First-principles data

Calculations on Ti2Mo2Rh [I4/mmm] with PBEsol yield a density of states within about 0.2 eV of the Fermi energy of 0.452 states/eV per atom, a modulus of rigidity (Hill average) of 98.78 GPa, a VRH-averaged elastic modulus E of 257.5 GPa, an elastic constant C11 of 369.6 GPa, an elastic constant C12 of 156.1 GPa and an elastic constant C13 of 135.3 GPa.
Calculations on a neutral cadmium vacancy (site 5 of 5) in ordered CdS0.8Se0.2 [Cm, #8] (30-atom supercell, elemental reference states) with PBEsol+D3(BJ) (remark: doubtful: it includes the strain energy of another functional's geometry) yield an E_f of 3.7 eV.
Calculations on KNaCdSnS4 [I-4] with r2SCAN+rVV10 (remark: doubtful: it relaxed to a cell whose proportions differ from the given one's by over 8%) yield an E_f of -1.1 eV atom⁻¹.
With PBEsol+DMFT, we obtain for Ti3CrRu4 [P4/mmm, #123] a largest long-lived d-shell local moment in the paramagnetic state of 1.981 Bohr magnetons and a largest equal-time local magnetic moment of any d shell of 2.741 Bohr magnetons.
Calculations on the (10-10) surface of MgRh3In2 [P-3m1] (15.5 Å film) with PBEsol yield a work function Φ of 4.4 eV.
Calculations on substitutional cadmium on the lithium site in lithium niobite (LiNbO2) (1 in every 8 substituted) with r2SCAN yield a computed largest gap near E_F of 1.337 eV and a computed energy gap between occupied and unoccupied states of 0.000 eV.
Calculations on the (11-20) surface of HfZr3Sb2P2 [P3m1] (5.7 Å film) with PET-OMat-S (machine-learned potential) yield a γ_surf of 1.4 J m-2.
Calculations on Ti2Pt2GaSb(110) [I-42d, #122] (6.4 Å thin film) with HSE06 yield a work function Φ of 4.2 eV.
Calculations on NbFe [Pm-3m, #221] with HSE06 yield a magnetic moment of 0.7 μB/atom.
With HSE06, we obtain for substitutional rhodium on the silicon site in Hf2Si [I4/mcm, #140] (1 in every 8 substituted) a substitutional energy of 1.3 eV.
With HSE06, we obtain for Sr3MgAl8 [R3m, #160] (remark: doubtful) a density of states within about 0.4 eV of the Fermi energy of 0.473 states/eV per atom.
With PBEsol0, we obtain for Te substituting for Se (site 1 of 3) in Hg2Zn6S5Se3 [R3m] (1 in 9) a computed largest gap near E_F of 1.443 eV and a computed energy gap between occupied and unoccupied states of 1.443 eV.
With r2SCAN+SOC, we obtain for Nb2Mo3Si10(010) [Fmmm, #69] (8.0 Å thin film) a γ_surf of 2.1 J m-2.
Calculations on a neutral carbon vacancy in Zr3NbC2N2 [P-6m2, #187] (32-atom supercell, elemental reference states) with r2SCAN-L (remark: doubtful: it includes the strain energy of another functional's geometry) yield an E_f of 1.0 eV.
With HISS+SOC, we obtain for TaN(110) [I4_1md, #109] (5.1 Å thin film) an E_vac − E_VBM of 3.2 eV.
Calculations on HfAu6In [C2/m, #12] with WC yield a density of states within about 0.4 eV of the Fermi energy of 0.261 states/eV per atom.
Calculations on Ga3PAs2(010) [Cc, #9] (17.8 Å thin film) with HSE06 yield an average nearest-neighbor distance of 2.388 Å, a slab thickness between the outermost nuclei of 16.36 Å and a shortest interatomic distance d_min of 2.328 Å.
With PBEsol, we obtain for FeCo3 [R-3m, #166] an E_f of 0.0 eV atom⁻¹.
Calculations on a neutral palladium vacancy (10-fold site) in TiPd5Sb [P4/mmm, #123] (simulation box of 28 atoms) with r2SCAN+D3(BJ) yield a density of states within about 0.4 eV of the Fermi energy of 0.554 states/eV per atom.
With MACE-MPA-0 (machine-learned potential), we obtain for Co4Pt3Ni [Immm] a bulk elastic modulus of 228 GPa.
Calculations on V4AuCuC2(11-20) [P-6m2, #187] (5.8 Å thin film) with PBEsol yield a work function Φ of 4.1 eV.
Calculations on Nb2SC MAX phase [P6_3/mmc, #194] with AM05 yield a computed E_g of 0.0 eV. As measured, it has a band gap of 0 eV (a metal, no gap).
With PBEsol, we obtain for CrIr3(111) [Pm-3m, #221] (6.5 Å thin film) (remark: doubtful: the cells may be in different spin or electronic states, so their differences needn't come from the stated change) a magnetic moment of 0.1 μB/atom.
Calculations on a neutral sulfur vacancy in Y3AsS2 [Immm, #71] (30-atom supercell, elemental reference states) with r2SCAN yield an E_f of 4.7 eV.
With PBEsol, we obtain for In12C2P3N [P1, #1] an atomic volume of 20 Å3/atom.
Calculations on CdTiAlGa [Pmm2] with LDA yield a density of states within about 0.4 eV of the Fermi energy of 0.397 states/eV per atom.
With r2SCAN, we obtain for K3In2Br5 [I4/mmm] an atomic volume of 36 Å3/atom.
With LDA, we obtain for substitutional thallium on the gallium site in MgIn9Ga2 [P4/mmm, #123] (1 in every 4 substituted) a density of states within about 0.4 eV of the Fermi energy of 0.429 states/eV per atom.
With HSE06, we obtain for a (10-10) thin film of Cu5Al (~8 Å thick ({11-20} of the parent hexagonal lattice), outermost Cu replaced by Co) a density of states within about 0.2 eV of the Fermi energy of 0.256 states/eV per atom, a spin polarisation of the electronic states near the Fermi level of 5.64 % and a largest local spin magnetic moment μ_spin of 1.974 Bohr magnetons.
Calculations on ScTiCo4Ga6 [Amm2, #38] with HSE06 (remark: doubtful: the average over energy may be far from the value at the Fermi level itself, and can even change the other way) yield a density of states within about 0.4 eV of the Fermi energy of 0.370 states/eV per atom.
With PBEsol+D3, we obtain for Ca3SiO4Br2(010) [P-1, #2] (14.6 Å thin film) an electron affinity χ of 1.6 eV.
Calculations on TiCu2(10-10) [P6_3/mmc, #194] (4.2 Å thin film) with HSE12 yield a magnetic moment of 0.4 μB/atom.